Within r2SCAN meta-GGA, MgHfRhIr (F-43m, No. 216) is found to have a reflectance dip wavelength of 430 nm and a dip reflectance of 29 %.

Within r2SCAN meta-GGA, Y2CuAu4Al3 (P-4m2, No. 115) is found to have a reflectance dip wavelength of 440 nm and a dip reflectance of 35 %.